Calculated properties

With r2SCAN, we obtain for rhombohedral Ga$_{4}$C$_{3}$ (R$\bar{3}$m, no. 166) a density of 6.044 g/cm³, a mean distance to the nearest neighbour of 2.010 Å, a lattice constant a of 3.375 Å, a lattice constant c of 26.31 Å and a mean distance from the Ga site to its 4 nearest neighbours of 2.118 Å.

With GW (G0W0@r²SCAN), we obtain for monoclinic tin dioxide (C2/m, no. 12) (on the lattice of PbO2) a calculated band gap of 1.5 eV. Experimentally, unstrained SnO2 (phase not stated) has a band gap of 3.6 eV (bulk, approximate).

With r2SCAN, we obtain for trigonal Mo$_{3}$Co$_{4}$Sn$_{2}$ (P$\bar{3}$m1, no. 164) (+3.38% shear strain between [1-100] and [0001]) a density of states within about 0.2 eV of the Fermi level of 0.569 states/eV per atom, a spin polarisation near the Fermi level of 26.55 %, a largest spin moment on one atom of 1.672 μB, an energy relative to the unstrained cell of 3.670 meV/atom and a shear stress of 2.435 GPa.

With SevenNet-0 (machine-learned potential), we obtain for rhombohedral ordered SnS$_{0.4}$Se$_{0.2}$Te$_{0.4}$ (R$\bar{3}$m, no. 166) (at 2 GPa) a volume of 27 Å³ per atom.

Calculations on K2ScRuO6 (Fm-3m) with LDA yield a Poisson's ratio (Hill average) of 0.259, a longitudinal speed of sound in a polycrystal of 8.066 km/s, a transverse speed of sound in a polycrystal of 4.601 km/s and an elastic Debye temperature of 663.4 K.

Calculations on rhombohedral In$_{2}$ZrCl$_{6}$ (R$\bar{3}$, no. 148) (on the lattice of In2ZrBr6) with rev-vdW-DF2 (remark: doubtful) yield a hole mass (harmonic mean over directions) of 1.103 m_e.

With SCAN, we obtain for tetragonal yttrium orthovanadate (I4$_{1}$/amd, no. 141) a hole mass (harmonic mean over directions) of 4.272 m_e.

With HSE06, we obtain for rhombohedral In$_{2}$Al$_{5}$P$_{3}$As$_{4}$ (R3m, no. 160) (remark: doubtful: it includes the strain energy of another functional's geometry) a formation energy of -0.6 eV per atom.

Calculations on monoclinic NbSn$_{2}$S$_{6}$ (C2/m, no. 12) with LDA (VWN) yield a density of states within about 0.2 eV of the Fermi level of 0.224 states/eV per atom.

With PBEsol, we obtain for trigonal HfTaNbN$_{3}$ (P3m1, no. 156) a density of states within about 0.2 eV of the Fermi level of 0.390 states/eV per atom.

With r2SCAN, we obtain for trigonal Ni$_{2}$CuIn$_{2}$ (P$\bar{3}$m1, no. 164) a volume of 16 Å³ per atom.

With r2SCAN, we obtain for KZr3O6 (Cm) a density of states within about 0.2 eV of the Fermi level of 0.455 states/eV per atom.

With r²SCAN+rVV10+SOC, we obtain for triclinic C$_{2}$H$_{18}$CdN$_{2}$O$_{12}$S$_{2}$ (P$\bar{1}$, no. 2) (at 1 GPa) an electron effective mass of 0.82 electron masses.

Calculations on BaAl2TiO6 (R3) (R3 order with 33% unlike pairs) with PBEsol yield an energy relative to the R-3 order with 67% unlike pairs of 54.60 meV/atom.

Calculations on orthorhombic CdHg$_{2}$S$_{2}$Se (Cmc2$_{1}$, no. 36) (at 1.5 GPa) with HSE06 yield a volume of 26 Å³ per atom.

With PBEsol, we obtain for KYbBr3 (Pm-3m) a volume of 34 Å³ per atom.

Calculations on Mg3CdPbO6 (R3m) with PET-OMat-S (machine-learned potential) yield a shear modulus (Hill average) of 26.71 GPa, a Young's modulus (Hill average) of 72.31 GPa, an elastic constant C11 of 115.7 GPa, an elastic constant C12 of 65.42 GPa, an elastic constant C13 of 58.60 GPa and an elastic constant C33 of 147.0 GPa.

Calculations on rhombohedral Sc$_{4}$Ag$_{2}$ZnAl (R$\bar{3}$m, no. 166) with HSE06 yield a volume of 20 Å³ per atom.

Calculations on hexagonal CaMnPH (P6$_{3}$mc, no. 186) (on the lattice of CaZnPH) with PBEsol yield a mean distance to the nearest neighbour of 2.048 Å and a mean distance from the Mn site to its first shell of neighbours of 1.722 Å.

With HSE06+D3(BJ), we obtain for monoclinic C$_{2}$H$_{6}$Hg (P2$_{1}$/c, no. 14) an electron effective mass of 0.83 electron masses.

With PBEsol, we obtain for monoclinic ordered Sr$_{0.75}$Ca$_{0.25}$HgO$_{2}$ (Pm, no. 6) a hole mass (harmonic mean over directions) of 0.572 m_e.

Calculations on orthorhombic ordered Sn$_{0.5}$Si$_{2.5}$C (Pmm2, no. 25) with r2SCAN yield a density of states within about 0.2 eV of the Fermi level of 0.241 states/eV per atom.

With PBEsol, we obtain for tetragonal SrMgAg$_{5}$ (I$\bar{4}$m2, no. 119) (+1% biaxial strain in the (001) plane) a volume of 20 Å³ per atom.

With rev-vdW-DF2, we obtain for Nb2GeSe2 (R-3m) a formation energy of -0.5 eV per atom.

With HSE06, we obtain for IrAsO4 (C2/c) a density of states within about 0.4 eV of the Fermi level of 0.245 states/eV per atom.

Calculations on rhombohedral InGa$_{5}$BP$_{7}$ (R3m, no. 160) with evGW0@r²SCAN yield a calculated band gap of 0.9 eV.

Calculations on cubic Hf$_{3}$Pb (Pm$\bar{3}$m, no. 221) with PET-OMat-S (machine-learned potential) yield a formation energy of 0.0 eV per atom.

Calculations on K2NiF4-type strontium orthotitanate (+1.5% uniaxial strain along [110]) with PBEsol yield a mean transverse strain of -0.361 %.

With PBEsol, we obtain for hexagonal NiVSb$_{2}$ (P6$_{3}$/mmc, no. 194) (remark: without LO-TO splitting) a highest zone-center phonon of 267 cm⁻¹.

With EAM (force field), we obtain for cubic Ta$_{6}$PdPt (Pm$\bar{3}$, no. 200) (+0.8% uniaxial strain along [111]) an energy relative to the unstrained cell of 0.332 meV/atom and a uniaxial stress, positive in tension of 0.737 GPa.

With r²SCAN+rVV10, we obtain for rhombohedral ordered In$_{0.4}$Ga$_{0.6}$P$_{0.8}$Sb$_{0.2}$ (R3m, no. 160) (remark: doubtful: it includes the strain energy of another functional's geometry) a formation energy of -0.3 eV per atom.

With RPA@r²SCAN, we obtain for cubic Sr$_{2}$CrTaO$_{6}$ (Fm$\bar{3}$m, no. 225) (spins ferromagnetic) a formation energy of -3.1 eV per atom.